crystal  system  method  remark  result
alpha-aluminum oxide  pair made of H at an interstitial site and a Zr substitutional on Al, charge -2, spin 1, about C3 symmetry, nucleus: Al with 1 H at 1.61 Å and 6 O at 1.88 to 2.15 Å, 3.4 Å from the atom with the most spin  DD-PBE0 on HSE06 geometries  -  aluminum-27 nuclear quadrupole coupling eQV_zz/h -1.64 MHz; net unpaired spin inside the atomic Voronoi polyhedron -0.003 electrons
2H-aluminum nitride  Mo substitutional on Al, charge 0, spin 1/2, about Cs symmetry, nucleus: Al with 4 N at 1.87 to 1.91 Å, 3.3 Å from the atom with the most spin, mean of 2 alike  PBEsol on HSE06 geometries  the ground state is unsure; the sign means little, as η is near 1  aluminum-27 nuclear quadrupole coupling eQV_zz/h -2.87 MHz